First-principles data

Compound	Theory	Remark	Result
atomic Cl adsorbate on the NiSi2(111) surface with Si termination	optB88-vdW//rev-vdW-DF2	the same calculation in rev-vdW-DF2 missed its lab check	ΔE_ads (negative for stable adsorption) -3.57 eV; E_f (vs. HCl(g), H2(g)) -1.36 eV
surface reaction NH2NH_ads → NH2_ads + NH_ads over Rh(211)	r2SCAN+rVV10//rev-vdW-DF2	not checked against measurements; the slab's lower magnetic state isn't used	reaction energy relative to isolated adsorbed species, without coadsorbate interactions -1.63 eV
CH3NHCH adsorbed on the Al/Co termination of CoAl(110)	RPBE//rev-vdW-DF2	the same calculation in rev-vdW-DF2 missed its lab check; some starts fell apart, so it may be short-lived	formation energy relative to CH4(g), NH3(g) and H2(g) 2.69 eV
CsCl-type OsSi	r2SCAN+SOC	not checked against measurements	squared Drude plasma energy 22.8 eV²